ωB97M-V/C-PCM//B3LYP-D4 predicts that the breaking of the Sc-O bond in a cluster model of Sc$_2$O$_3$, ScCl$_2$(H$_2$O)-OSc(OH)$_2$(H$_2$O), by aqueous H$_2$O$_2$ along a pathway that preserves the latter's O-O bond (3 added explicit waters, c(etchant) = 1 mol/L, via initial addition of the new group to the metal) (remark: this method missed its lab check; in ωB97M-V/SMD it lies below a neighboring minimum, so is no barrier from that side; includes the metal's uptake of water; the metal may hold too few waters; forms with a further bridge, which can be much lower, were left out) has a ΔG of TS1 for Sc-O bond formation at 25 °C with respect to the separate reactants of -119.0 kJ mol⁻¹ and a relative free energy of the second transition structure (H transfer) at 25 °C, with the sum of the isolated reactants set to zero of -145.1 kJ mol⁻¹.
ωB97M-V/SMD//B3LYP-D4 predicts that the aqueous cleavage of the Si-N bond of Si(NH2)F2-N(SiH3)2 (a cluster model of silicon nitride) by HF with H3PO4 (3 further explicit waters, etchant at 1 mol/L, its parts already together, associative path) (remark: this method missed its lab check; no saddle was found, so a constrained structure stands in for it; in ωB97M-V/SMD it lies below a neighboring minimum, so is no barrier from that side) has a ΔG of TS1 for Si-F bond formation at 25 °C with respect to the separate reactants of 26.8 kJ mol⁻¹.
ωB97M-V/SMD//B3LYP-D4 gives Ge–O bond cleavage of the Ge(GeH$_3$)$_3$–OGeH$_3$ cluster (native GeOx model) by HF$_2$⁻ in water (3 additional explicit water molecules, 1 M etchant, associative mechanism) (remark: this method missed its lab check; no saddle was found, so a constrained structure stands in for it) a ΔG of TS1 for Ge-F bond formation at 25 °C with respect to the separate reactants of 54.0 kJ mol⁻¹.
ωB97M-V/C-PCM//B3LYP-D4 gives the aqueous cleavage of the Ge-Si bond of GeH2(SiH3)-SiH3 (a cluster model of SiGe) by OH⁻ (6 further explicit waters, etchant at 1 mol/L, direct path with no adduct) (remark: this method missed its lab check; no saddle was found, so a constrained structure stands in for it) a Gibbs free energy of the first transition state (Ge-O bond formation and Ge-Si bond cleavage) relative to the separated reactants at 25 °C of 119.5 kJ mol⁻¹.
ωB97M-V/SMD//B3LYP-D4 predicts that Ge-Ge scission by OH⁻(aq) (Ge model cluster: Ge(GeH$_3$)$_2$F-GeH$_3$) (3 additional explicit water molecules, 1 M etchant, associative mechanism) (remark: this method missed its lab check; no saddle was found, so a constrained structure stands in for it) has a ΔG of TS1 for Ge-O bond formation at 25 °C with respect to the separate reactants of 28.6 kJ mol⁻¹ and a Gibbs free energy ΔG at 25 °C of the second transition state, in which the Ge–Ge bond breaks, referenced to infinitely separated reactants of 72.1 kJ mol⁻¹.
PBE0-D3(BJ)/SMD//B3LYP-D4 gives the Si(NH$_2$)$_2$(OH)-NHSiH$_3$ + H$_3$PO$_4$ reaction in water (Si–N bond breaking, silicon nitride cluster model) (4 additional explicit water molecules, 1 M etchant, associative mechanism) (remark: this method missed its lab check; the vibrations don't confirm a saddle) a ΔG of TS1 for Si-O bond formation at 25 °C with respect to the separate reactants of -3.2 kJ mol⁻¹.
r²SCAN-D4/SMD//B3LYP-D4 gives the aqueous-phase oxidation of Ge(OH)F$_2$-SiH$_3$ (a model cluster for SiGe) with H$_2$O$_2$ at the Ge-Si bond (3 additional explicit water molecules, 1 M etchant, stepwise oxidation) (remark: this method missed its lab check; no saddle was found, so a constrained structure stands in for it) a Gibbs energy of the first transition state relative to the separated reactants (Si-O forms, Ge-Si breaks and H transfer, 25 °C) of 34.4 kJ/mol.
PBE0-D3(BJ)/SMD//B3LYP-D4 gives aqueous-phase scission of the silicon–germanium bond in SiF$_3$-Ge(GeH$_3$)$_3$ (a molecular model for SiGe) by the OH⁻ ion (3 additional explicit water molecules, 1 M etchant, associative mechanism) (remark: this method missed its lab check; no saddle was found, so a constrained structure stands in for it) a Gibbs free energy of the first transition state (Si-O bond formation and H transfer) relative to the separated reactants at 25 °C of 41.0 kJ mol⁻¹.
PBE0-D3(BJ)/SMD//B3LYP-D4 gives the aqueous oxidation of the Si-Si bond of SiF3-SiH2CH3 (a cluster model of carbon-doped silicon) by HO2⁻ (3 additional explicit water molecules, 1 M etchant, stepwise oxidation) (remark: this method missed its lab check; no saddle was found, so a constrained structure stands in for it) a ΔG of TS1 for Si-O bond formation at 25 °C with respect to the separate reactants of 24.7 kJ mol⁻¹.
ωB97M-V/C-PCM//B3LYP-D4 predicts that the breaking of the V-O bond in a cluster model of V$_2$O$_5$, VO(OH)$_2$-OVO(OH)$_2$, by aqueous H$_2$O$_2$ along a pathway that preserves the latter's O-O bond (3 added explicit waters, c(etchant) = 1 mol/L, via initial addition of the new group to the metal) (remark: this method missed its lab check; includes the metal's uptake of water; the metal may hold too few waters; forms with a further bridge, which can be much lower, were left out) has a ΔG of TS1 for V-O bond formation at 25 °C with respect to the separate reactants of 51.4 kJ mol⁻¹, a ΔG of the second intermediate vs. separated reactants (bond intact, new ligand other than H2O on the metal, 25 °C) of 23.3 kJ mol⁻¹ and a ΔG(TS3, H transfer) vs. separated reactants at 25 °C of 33.5 kJ mol⁻¹.
PBE0-D3(BJ)/SMD//B3LYP-D4 predicts that the reaction of Si(SiH$_3$)$_2$F-H with H$_3$O⁺ in water that cleaves the Si-H bond by acid hydrolysis (cluster model of silicon) (3 additional explicit water molecules, 1 M etchant, associative mechanism) (remark: this method missed its lab check; no saddle was found, so a constrained structure stands in for it; probably too high, as the hydronium must stay beside the bond) has a ΔG of TS1 for Si-O bond formation at 25 °C with respect to the separate reactants of 75.9 kJ mol⁻¹.
ωB97M-V/SMD//B3LYP-D4 predicts that the solution-phase oxidation by ClO⁻ of the Si–Si linkage in SiHF$_2$–SiH$_3$ (a cluster mimicking silicon, with water as solvent) (3 additional explicit water molecules, 1 M etchant, stepwise oxidation) (remark: this method missed its lab check; the vibrations don't confirm a saddle) has a ΔG of TS1 for Si-O bond formation at 25 °C with respect to the separate reactants of 29.1 kJ mol⁻¹.